1. B3NP2 (P3m1): r2SCAN meta-GGA (remark: doubtful: the result may have an error that comes from the set-up or the analysis) avg. 1NN shell distance (B site) 1.841 angstrom
2. B2Al2NP3 (P3m1): r2SCAN meta-GGA (remark: doubtful: the result may have an error that comes from the set-up or the analysis) avg. 1NN shell distance (B site) 1.927 angstrom
3. B2Ga3N4Sb (Cm): r2SCAN meta-GGA avg. 1NN shell distance (B site) 1.675 angstrom